Ru₇B₃ in P6₃mc, No. 186 by r²SCAN -> pressure coefficient dω/dp of the highest optical phonon 2.8 cm-1/GPa, Grüneisen parameter of the highest-frequency mode 1.36, minimum of −∂ln ωi/∂ln V over modes with ωi ≥ 50 cm-1 1.2, volumetric elastic modulus 312 GPa